Calculated properties

r2SCAN meta-GGA run on As1 Ga3 N2 (#186), Mg-on-Ga substitution (next to 4 N), on 1 of 24 sublattice sites finished: ΔE_sub = -2.03 eV